Computed values

DFT (r2SCAN) gives CuGe2As3 (space group Cc) a principal component of the electric field gradient at the arsenic nucleus of -23.77 10²¹ V/m², an As quadrupolar asymmetry parameter ηQ of 0.51, a nuclear quadrupole resonance frequency of arsenic-75 of 93.2 MHz and a ⁷⁵As quadrupole coupling constant of 178.7 MHz.
DFT (r2SCAN) predicts that HfCuSiAs (space group P4/nmm) has a principal component of the electric field gradient at the arsenic nucleus of 12.03 10²¹ V/m², an As quadrupolar asymmetry parameter ηQ of 0.00, a nuclear quadrupole resonance frequency of arsenic-75 of 45.2 MHz and a ⁷⁵As quadrupole coupling constant of 90.5 MHz.
DFT (r2SCAN) predicts that Zr2GeAs3 (space group P-4m2) has a principal component of the electric field gradient at the arsenic nucleus of -17.27 10²¹ V/m², an As quadrupolar asymmetry parameter ηQ of 0.00, a nuclear quadrupole resonance frequency of arsenic-75 of 64.9 MHz and a ⁷⁵As quadrupole coupling constant of 129.8 MHz.